First-principles data

Crystal  Space group  Case  Theory  Remark  Result
Ni₅Sb₂  P-1, no. 2  Bi substituting for Sb (Bi_Sb) (10-fold site), 1 in 8  optB86b-vdW  doubtful: it includes the strain energy of another functional's geometry  substitution energy 1.01 eV
Ag₁₂Al₅Ga  P-62m, no. 189  -  r²SCAN+rVV10  -  density of states within about 0.4 eV of the Fermi level 0.257 states/eV per atom; energy of mixing from Ag2Al and Ag2Ga in the P-62m structure 1.073 meV/atom